Simulation summary

r²SCAN predicts that the (V(N) + Fe(Ga)) complex in GaN (net spin 4 μB at charge 0 and 3 μB at charge -1) (remark: such barriers missed their lab check, and real ones can be far lower) has a ΔE_b for electron capture, q = 0 (classical, from potential energy curves along the configuration coordinate) of 0.00 eV, a non-radiative electron-capture barrier by Marcus theory, starting from charge state 0 of 0.00 eV and a hole capture barrier from Marcus theory (initial charge state -1) of 0.34 eV.